Calculations on the reaction cyclo[CH(SiI2)CHCHCHCH]* → (Cp)* + SiI2* on Si-terminated CoSi2(111) with optB88-vdW//rev-vdW-DF2 (remark: not checked against measurements) yield a reaction energy with each species adsorbed separately of 0.06 eV.
Calculations on the surface reaction CH₂C* + O* ⟶ CHC* + OH* on the Ir(111) slab with optB88-vdW//rev-vdW-DF2 (remark: not checked against measurements) yield a reaction energy with each species adsorbed separately of 0.97 eV.
Calculations on the reaction [C4H12NSi]* + Ru(chd)(CO)3 → [C4H12NSi]Ru(chd)(CO)2* + CO (Ru(chd)(CO)3 = tricarbonyl(1,3-cyclohexadiene)ruthenium) at a full inhibitor layer of bis(dimethylamino)dimethylsilane (bound by SiMe2(NMe2)2 + H* → SiC4H12N* + C2H7N; 2.1 per nm²), less one molecule per cell, on amorphous SiO₂ film surface with an areal OH density of 4.1/nm² (1.45 nm² cell) with r²SCAN+rVV10 (remark: not checked against measurements; one patch of a glass that a learned potential made; the reference layer relaxed to a lower form; the slab has a lower form) yield an energy change of reaction from isolated reactants to adsorbed products of 0.57 eV and a reaction energy from the separated reactants to the separated products of 0.75 eV.
Calculations on CH₃CCH₂(ad) → CH₂CCH₂(ad) + H(ad) on β-Mo₂N(001) (Mo/N-terminated) with rev-vdW-DF2 (remark: not checked against measurements) yield a reaction energy with each species adsorbed separately of -0.42 eV.
With rev-vdW-DF2//r²SCAN+rVV10, we obtain for the reaction [C4H7O]* + Ru(PhEt)(Et-chd) → [C4H7O]Ru(PhEt)* + Et-chd (Ru(PhEt)(Et-chd) = (1-ethyl-1,4-cyclohexadiene)(ethylbenzene)ruthenium) at a full inhibitor layer of butanal (bound by butanal → C4H7O* + ½ H2; 3.8 per nm²) on clean ruthenium (0001) surface (1.57 nm² cell) (remark: not checked against measurements) a reaction energy from the separated reactants to the separated products of 1.21 eV.
Calculations on the etch step H(g) → H (on its neighbour Si), with the surface's Si-Si parted (the first reaction of H• near the Si-Si back bond of (*Si)2(*SiH)SiH) on Si(100)-(2×1) surface with every surface dimer terminated by one H per atom (1.18 nm² cell) with r²SCAN+rVV10 (remark: not checked against measurements) yield an E(product) − E(separated reactants) of -1.02 eV.
With rev-vdW-DF2, we obtain for the reaction SiH3CH3* → CH3* + SiH3* on Si-terminated C49-TiSi2(021) (axes a < c < b) (remark: not checked against measurements) a reaction energy with each species adsorbed separately of -1.11 eV.
With rev-vdW-DF2, we obtain for the reaction ZnI2* → ZnI* + I* on Mo(110) (remark: this method puts whole depositions too far uphill; a bond is so stretched that an adsorbate may be little more than its pieces) a reaction energy with each species adsorbed separately of -0.41 eV.